With LDA, we obtain for the (11-20) surface of GaAl3As3Sb (P3m1) (8.2 Å film) a VBM depth below vacuum of 5.29 eV.
Calculations on the (010) facet of copper manganese bismuth selenide CuMnBiSe3 (#11) (thickness t = 5.9 Å) with GGA-PBEsol (remark: not the ground state) yield a VBM depth below vacuum of 4.39 eV.
Calculations on the (100) facet of silver copper aluminum selenide AgCuAl2Se4 (#121) (thickness t = 11.2 Å) with r2SCAN+D3(BJ) yield a VBM depth below vacuum of 5.71 eV.
With HSE06+D3(BJ), we obtain for a sheet of AsP (#166) (1L) (remark: doubtful) a VBM depth below vacuum of 6.08 eV.